DFT results

monoclinic Ag2 In2 S3 Te1 [C2] by HSE06 + SOC -> undoped conductivity over relaxation time (900 K) 0.0019 ×10¹⁸ per Ω m s
orthorhombic Nb1 Pd2 Sn2 Y1 [Pmn2_1] by HSE06 + SOC -> undoped conductivity over relaxation time (a, 300 K) 3.4e-05 ×10¹⁸ per Ω m s, undoped conductivity over relaxation time (a, 600 K) 0.030 ×10¹⁸ per Ω m s, undoped conductivity over relaxation time (a, 900 K) 0.39 ×10¹⁸ per Ω m s, undoped conductivity over relaxation time (b, 300 K) 4.9e-05 ×10¹⁸ per Ω m s, undoped conductivity over relaxation time (b, 600 K) 0.023 ×10¹⁸ per Ω m s, undoped conductivity over relaxation time (b, 900 K) 0.23 ×10¹⁸ per Ω m s
monoclinic Ca2 Ga1 Ge1 P1 [P2_1/m] by HSE06 + SOC -> undoped conductivity over relaxation time (best conducting, 300 K) 0.010 ×10¹⁸ per Ω m s, undoped conductivity over relaxation time (best conducting, 600 K) 0.74 ×10¹⁸ per Ω m s, undoped conductivity over relaxation time (best conducting, 900 K) 3.8 ×10¹⁸ per Ω m s, undoped conductivity over relaxation time (second, 300 K) 0.0022 ×10¹⁸ per Ω m s, undoped conductivity over relaxation time (second, 600 K) 0.14 ×10¹⁸ per Ω m s, undoped conductivity over relaxation time (second, 900 K) 0.66 ×10¹⁸ per Ω m s
tetragonal Ag2 La2 O2 S1 Se1 [P4mm] by r²SCAN + SOC -> undoped conductivity over relaxation time (900 K) 0.00017 ×10¹⁸ per Ω m s